Simulation summary

Tl4PbO3 (Cm) / rev-vdW-DF2 / E$_{form}$: -0.7 eV per atom
tetragonal Ca$_2$LaLi$_4$Te$_2$ (P4/nmm), no spin / DFT-r2SCAN / E$_{form}$: -0.8 eV per atom
orthorhombic LaPtRh$_3$SbTe$_3$Y$_3$ (Amm2) / r2SCAN+rVV10 / E$_{form}$: -1.3 eV per atom
monoclinic Mn$_2$NaO$_{12}$Pb$_2$V$_3$ (C2/c) / r2SCAN+U / E$_{form}$: -2.2 eV per atom
MgZr5Sb2 (P-4m2) / r2SCAN+rVV10 / E$_{form}$: -0.4 eV per atom
orthorhombic BeC$_2$N$_4$Sr (Pnma) / r2SCAN+rVV10 / E$_{form}$: -0.8 eV per atom
orthorhombic S$_5$TiY$_2$ (Pbam) / rev-vdW-DF2 / E$_{form}$: -1.9 eV per atom
rhombohedral C$_2$HfLu (R-3m) / DFT-r2SCAN / E$_{form}$: -0.7 eV per atom